First-principles data

Q: What does r2SCAN+rVV10 give for Cu(acac)2 adsorbed on α-cristobalite SiO2(101) with 4.9 single silanols per nm² (coverage 0.61 × 10¹⁴ cm⁻², molecular state)?
A: The min. d(H···O), H-bond with surface O-H as the donor is 1.72 Å, the maximum change in C–O bond length upon adsorption is 0.015 Å and the maximum change in Cu–O bond length upon adsorption is -0.012 Å.